Simulation summary

* Pd3NiSe8 (C2/m), Cl substituting for Se (site 2 of 3), 1 in 24: r²SCAN+rVV10 substitutional energy -0.38 eV